PBEsol predicts that LiAg [R3̄m, #166] has an elastic stiffness constant C33 of 100.7 GPa, an elastic stiffness constant C44 of 13.59 GPa, a highest Γ-point phonon frequency of the simulation cell of 374.5 cm-1, a Poisson's ratio from the Hill-averaged bulk and shear moduli of 0.382, an isotropic aggregate VP of 3.244 km/s and a polycrystalline transverse sound velocity of 1.420 km/s.